formula; space group; case; method; remark; result
ordered NbW₀.₅Mo₀.₅; F4̄3m, #216; Vac_Nb× defect (next to 4 Nb and 4 W), periodic cell with 32 atoms; r²SCAN; -; electronic density of states near the Fermi level (within about 0.4 eV) 0.713 states/eV per atom
Al₈C₃N₄; R3̄m, #166; Ta_Al defect (next to 3 C), 1/24 substitution; HSE06; -; energy of substitution 1.0 eV
Sr4AsPClBr; P2/m; -; r²SCAN; -; "G_Hill 20.24 GPa; VRH Young's modulus 50.19 GPa; mixing enthalpy with respect to P2/m Sr₄P₂ClBr and P2/m Sr₄As₂ClBr -0.461 meV atom⁻¹; ν_VRH 0.240; polycrystalline longitudinal elastic wave velocity v_l 3.972 km/s; polycrystalline transverse sound velocity 2.324 km/s"
SrCu2O3; Cmmm; Bi substituting for Cu, 1 in 12; r²SCAN; -; "unit cell dimension a 3.958 Å; length of lattice vector b 11.64 Å; cell parameter along the c axis 3.526 Å; ⟨d_NN⟩ (dopant site, 4-fold coordination) 2.196 Å; ΔV_atom/V_atom 2.532 %"
(101̄0)-oriented NiHfGe surface; P6₃mc, #186; 14.0 Å thick film; LDA; -; E_vac − E_F 4.9 eV
(100)-oriented IrHf₂Si₂ surface; Immm, #71; 3.8 Å thick film; HSE06; doubtful: it includes the strain energy of another functional's geometry; surface energy γ 2.6 J/m^2
ordered Mg₀.₅Hg₀.₅S; Cm, #8; Cu_Mg defect (site 2 of 2), 1/8 substitution; r²SCAN; -; "cell spin magnetic moment 1 μB; max. atomic spin moment m_s 0.414 μB"
SnGe₁₄C; P3m1, #156; -; r²SCAN+SOC; -; electronic density of states near the Fermi level (within about 0.4 eV) 0.072 states/eV per atom
ordered Y₃Sc₀.₅Ga₀.₅N₄; R3̄m, #166; S_N defect (site 2 of 4), 1/24 substitution; HSE06; doubtful: it includes the strain energy of another functional's geometry; energy of substitution 0.4 eV
2H-NbSe2; P63/mmc; P substituting for Se, 1 in 36; HSE06+D3(BJ); doubtful: the cells may differ in a second way, such as a distortion that only some of them made, so their differences needn't come from the stated change; energy of substitution 0.6 eV
Ti₃SiN₂; P6₃/mmc, #194; Oᵢ× defect, periodic cell with 48 atoms; r²SCAN-L; -; electronic density of states near the Fermi level (within about 0.4 eV) 0.402 states/eV per atom
Ti9Sc2Al25; C2; far pair; PBEsol; -; "electronic density of states near the Fermi level (within about 0.4 eV) 0.572 states/eV per atom; E(pair) − E(isolated defects) 0.591 eV"
FrICl₂; R3̄m, #166; Br_I defect, 1/8 substitution; AM05; -; "computed max. energy gap near E_F 2.108 eV; computed E_LUMO − E_HOMO 2.108 eV"
(100)-oriented CaRbCl₃ surface; I4/mcm, #140; 7.4 Å thick film; CHGNet 0.3.0 (machine-learned potential); -; surface energy γ 0.2 J/m^2
Pt₂W; Immm, #71; Bi_W defect, 1/9 substitution; PBEsol; -; energy of substitution 2.5 eV
ordered Cd₀.₆Hg₀.₄Se₀.₂Te₀.₈; R3m, #160; -; PBEsol; -; "G_Hill 14.01 GPa; VRH Young's modulus 37.91 GPa; second-order elastic constant C11 66.32 GPa; second-order elastic constant C12 33.97 GPa; second-order elastic constant C13 29.32 GPa; second-order elastic constant C33 69.31 GPa"
Sn₂ZrS₅Se; Cm, #8; Te_S defect (site 2 of 5), 1/15 substitution; r²SCAN+D3(BJ); -; "computed max. energy gap near E_F 0.723 eV; computed E_LUMO − E_HOMO 0.723 eV"
(010)-oriented AuLiP₂ surface; C2/m, #12; 4.8 Å thick film; HSEsol; -; computed minimum direct band gap 2.165 eV
ordered Hf₁.₅Zr₃Ti₁.₅FeSe₂; P31m, #157; -; PET-OMat-S (machine-learned potential); -; cell volume per atom 19 Å³ per atom
Ga₃In₂ScN₆; Cm, #8; -; r²SCAN; -; "unit cell dimension a 12.30 Å; length of lattice vector b 3.352 Å; cell parameter along the c axis 7.993 Å"
(110)-oriented MoYN₃ surface; P2₁/m, #11; 6.0 Å thick film; r²SCAN; -; E_vac − E_CBM 3.8 eV
InBiTe2; R3m; (11-20) surface, 8.8 Å film; r²SCAN; -; ionization potential (IP) 4.6 eV
ScPtPd6; P4/mmm; -; vdW-DF2; -; electronic density of states near the Fermi level (within about 0.4 eV) 1.161 states/eV per atom
BiSO₃F; P2₁/m, #11; -; PBEsol; -; cell volume per atom 17 Å³ per atom